crystal	space group	case	method	remark	result
CsRb2Br3	P-3m1	-	DFT (LDA)	-	computed band gap 3.84 eV
K2NaGaI4	P2/m	-	DFT-r2SCAN	-	lowest optical phonon at the zone centre (negative if imaginary) 31.24 cm⁻¹; mean electronic relative permittivity 3.520; long-wavelength refractive index (mean over directions) 1.876
Ga5BSb6	Pmm2	-	DFT-r2SCAN	-	volume 26.8 Å³/atom
Rh3Hg2Sb	P-3m1	-	vdW-DF-cx	doubtful: it includes the strain energy of another functional's geometry	energy of formation -0.06 eV/atom
CaCdGe	P4/nmm	-	DFT-PBEsol	-	elastic constant C33 100.7 GPa; elastic constant C44 31.09 GPa; Poisson's ratio (Hill average) 0.248; longitudinal speed of sound in a polycrystal 4.248 km/s; transverse speed of sound in a polycrystal 2.459 km/s; elastic Debye temperature 285.8 K
La2AgCu	Amm2	-	DFT-r2SCAN	-	density of states within about 0.2 eV of the Fermi level 0.878 states/eV per atom; mean Fermi velocity 3.006 10⁵ m/s
HfZrSe2Te2	P-3m1	+0.5% (0001) biaxial strain	r2SCAN+D3(BJ)	-	lowest optical phonon at the zone centre (negative if imaginary) 21.40 cm⁻¹
Ta2NbPt	Fm-3m	-	DFT-PBEsol	-	density of states within about 0.2 eV of the Fermi level 0.981 states/eV per atom; mean Fermi velocity 3.495 10⁵ m/s; shear modulus (Hill average) 89.23 GPa; Young's modulus (Hill average) 237.3 GPa; elastic constant C11 326.9 GPa; elastic constant C12 185.3 GPa
Fe2CrCSn	P4/mmm	uniaxial strain ∥ [001]: +1.5%	DFT-PBEsol	-	volume 11.4 Å³/atom
LiRbHgTe	F-43m	-	TASK	-	onset of strong absorption (10 per μm) 3.340 eV; reflectance at 589 nm 18.08 %; refractive index at 589 nm 2.480; extinction coefficient at 589 nm 0.000; refractive index at 193 nm 1.411; extinction coefficient at 193 nm 0.059
Bi3AsS3Te3	Pm	at the lattice parameters of Bi3SbS3Te3	DFT (LDA)	-	computed band gap 0.26 eV
PdPtGe	P63mc	-	PET-OMat-S (machine-learned potential)	-	elastic constant C44 56.56 GPa; Poisson's ratio (Hill average) 0.360; longitudinal speed of sound in a polycrystal 4.092 km/s; transverse speed of sound in a polycrystal 1.912 km/s; elastic Debye temperature 252.9 K
KCuO	I4/mmm	-	DFT-r2SCAN	-	computed band gap 1.60 eV
ScRhGa	P-6m2	-	DFT-HSE06	-	bulk modulus 132 GPa
SnGe4	Imma	-1.2% (100) biaxial strain	PET-OMat-S (machine-learned potential)	without LO-TO splitting	top optical phonon 265 cm-1
Ti5TaAl2C4	P3m1	-	DFT-PBEsol	-	volume 12.5 Å³/atom
LiNi	R-3m	-	optB86b-vdW	-	volume 12.7 Å³/atom
CaYCuGa	F-43m	-	HSEsol	-	density of states within about 0.2 eV of the Fermi level 0.443 states/eV per atom; mean Fermi velocity 5.936 10⁵ m/s; shear modulus (Hill average) 32.75 GPa; Young's modulus (Hill average) 82.84 GPa; elastic constant C11 83.43 GPa; elastic constant C12 46.29 GPa
CuAl2AsS2	I-4m2	-	DFT-PBEsol	without LO-TO splitting	top optical phonon 446 cm-1
RhNiMg2	P4/mmm	-	DFT-r2SCAN	-	volume 14.2 Å³/atom
Ti3Mg5	Pmmm	-	AM05	-	net moment 0.19 μB/atom
ErSeF	P4/nmm	at the lattice parameters of ErSF	DFT-r2SCAN	-	net moment 0.97 μB/atom
Ni3PtAl8	Pm-3m	-	PBEsol+DMFT	-	largest lasting moment of a d shell in the paramagnet 0.030 μB; largest instantaneous moment of a d shell 0.932 μB; mass enhancement of the quasiparticles 1.045
Sc2AlGaN4	C2/m	+2.4% (001) biaxial strain	DD-r2SCANH	-	computed band gap 2.49 eV